- ScCuAl4 (Cmcm): r2SCAN meta-GGA plasma frequency ω<sub>p</sub> 3.72 eV, rms electron group velocity at E<sub>F</sub> 5.04 ×10⁵ m/s, product of resistivity and mean free path 19.7 ×10⁻¹⁶ Ω m², smallest principal plasma frequency 3.33 eV, highest plasma frequency ω<sub>p</sub> in any direction 4.06 eV, ρ × λ (best axis) 17.1 ×10⁻¹⁶ Ω m²
- yttrium iridium silicide (Y<sub>3</sub>Ir<sub>2</sub>Si<sub>4</sub>) (C2/m): r2SCAN meta-GGA plasma frequency ω<sub>p</sub> 3.76 eV, rms electron group velocity at E<sub>F</sub> 4.33 ×10⁵ m/s, product of resistivity and mean free path 16.6 ×10⁻¹⁶ Ω m², smallest principal plasma frequency 2.22 eV, highest plasma frequency ω<sub>p</sub> in any direction 5.04 eV, ρ × λ (best axis) 9.87 ×10⁻¹⁶ Ω m²
- Ba<sub>2</sub>Mg<sub>4</sub>Zn<sub>3</sub>In intermetallic (P-4m2): r2SCAN meta-GGA plasma frequency ω<sub>p</sub> 3.49 eV, rms electron group velocity at E<sub>F</sub> 4.81 ×10⁵ m/s, product of resistivity and mean free path 21.8 ×10⁻¹⁶ Ω m², smallest principal plasma frequency 2.28 eV, highest plasma frequency ω<sub>p</sub> in any direction 3.96 eV, ρ × λ (best axis) 17.4 ×10⁻¹⁶ Ω m²
- barium palladium germanide (BaPdGe<sub>3</sub>) (Cmcm): r2SCAN meta-GGA plasma frequency ω<sub>p</sub> 4.76 eV, rms electron group velocity at E<sub>F</sub> 7.61 ×10⁵ m/s, product of resistivity and mean free path 18.0 ×10⁻¹⁶ Ω m², smallest principal plasma frequency 3.24 eV, highest plasma frequency ω<sub>p</sub> in any direction 5.41 eV, ρ × λ (best axis) 14.6 ×10⁻¹⁶ Ω m²
- PtNb<sub>2</sub>Se<sub>2</sub>S<sub>4</sub> (C2/m): r²SCAN+rVV10 plasma frequency ω<sub>p</sub> 2.32 eV, rms electron group velocity at E<sub>F</sub> 5.50 ×10⁵ m/s, product of resistivity and mean free path 52.2 ×10⁻¹⁶ Ω m², smallest principal plasma frequency 0.35 eV, highest plasma frequency ω<sub>p</sub> in any direction 3.82 eV, ρ × λ (best axis) 20.1 ×10⁻¹⁶ Ω m²
- Ca<sub>2</sub>MnRh<sub>2</sub> intermetallic (Immm): r2SCAN meta-GGA plasma frequency ω<sub>p</sub> 3.46 eV, rms electron group velocity at E<sub>F</sub> 4.87 ×10⁵ m/s, product of resistivity and mean free path 20.9 ×10⁻¹⁶ Ω m², smallest principal plasma frequency 3.00 eV, highest plasma frequency ω<sub>p</sub> in any direction 3.86 eV, ρ × λ (best axis) 17.5 ×10⁻¹⁶ Ω m²
- La4PdAu3 (Pmm2): r2SCAN meta-GGA plasma frequency ω<sub>p</sub> 3.86 eV, rms electron group velocity at E<sub>F</sub> 4.34 ×10⁵ m/s, product of resistivity and mean free path 15.2 ×10⁻¹⁶ Ω m², smallest principal plasma frequency 3.48 eV, highest plasma frequency ω<sub>p</sub> in any direction 4.17 eV, ρ × λ (best axis) 13.8 ×10⁻¹⁶ Ω m²
- lanthanum nickel silicide (La<sub>3</sub>Ni<sub>3</sub>Si<sub>2</sub>) (Pnma): r2SCAN meta-GGA plasma frequency ω<sub>p</sub> 1.86 eV, rms electron group velocity at E<sub>F</sub> 2.07 ×10⁵ m/s, product of resistivity and mean free path 31.9 ×10⁻¹⁶ Ω m², smallest principal plasma frequency 1.75 eV, highest plasma frequency ω<sub>p</sub> in any direction 2.03 eV, ρ × λ (best axis) 29.6 ×10⁻¹⁶ Ω m²
- AuSn2Te (R3m): r²SCAN+rVV10 plasma frequency ω<sub>p</sub> 6.07 eV, rms electron group velocity at E<sub>F</sub> 9.89 ×10⁵ m/s, product of resistivity and mean free path 13.8 ×10⁻¹⁶ Ω m², smallest principal plasma frequency 5.91 eV, highest plasma frequency ω<sub>p</sub> in any direction 6.39 eV, ρ × λ (best axis) 12.9 ×10⁻¹⁶ Ω m²
- Ta<sub>6</sub>Nb<sub>5</sub>Au intermetallic (Immm): r2SCAN meta-GGA plasma frequency ω<sub>p</sub> 3.95 eV, rms electron group velocity at E<sub>F</sub> 3.28 ×10⁵ m/s, product of resistivity and mean free path 11.3 ×10⁻¹⁶ Ω m², smallest principal plasma frequency 3.64 eV, highest plasma frequency ω<sub>p</sub> in any direction 4.13 eV, ρ × λ (best axis) 10.5 ×10⁻¹⁶ Ω m²
- ZrPd<sub>5</sub>Sn intermetallic (P4/mmm): r2SCAN meta-GGA plasma frequency ω<sub>p</sub> 2.84 eV, rms electron group velocity at E<sub>F</sub> 4.50 ×10⁵ m/s, product of resistivity and mean free path 32.6 ×10⁻¹⁶ Ω m², smallest principal plasma frequency 2.71 eV, highest plasma frequency ω<sub>p</sub> in any direction 2.90 eV, ρ × λ (best axis) 31.2 ×10⁻¹⁶ Ω m²
- Ba<sub>10</sub>As<sub>4</sub>O<sub>3</sub> (I4/mmm): r²SCAN+rVV10 plasma frequency ω<sub>p</sub> 2.17 eV, rms electron group velocity at E<sub>F</sub> 3.49 ×10⁵ m/s, product of resistivity and mean free path 39.2 ×10⁻¹⁶ Ω m², smallest principal plasma frequency 1.06 eV, highest plasma frequency ω<sub>p</sub> in any direction 2.54 eV, ρ × λ (best axis) 28.8 ×10⁻¹⁶ Ω m²